Computed values

Ag2NiMnO4 [P2/m]
functional: r²SCAN+U
RMS atomic displacement (Mn, a axis, 298 K): 0.062 Å
b-axis RMS displacement of Mn at 298 K: 0.059 Å
rms thermal displacement of Mn atoms parallel to c at 298 K: 0.068 Å
RMS atomic displacement (O, a axis, 298 K): 0.076 Å
b-axis RMS displacement of O at 298 K: 0.075 Å
rms thermal displacement of O atoms parallel to c at 298 K: 0.077 Å

CaSnSe₃ [R3̄, No. 148], at 300 K
functional: r²SCAN+rVV10
cubic force at classical thermal amplitudes (% of harmonic): 20
percentage of the inverse lifetime of heat-carrying phonons due to four-phonon collisions: 5
tunnelling contribution as a percentage of thermal conductivity: 10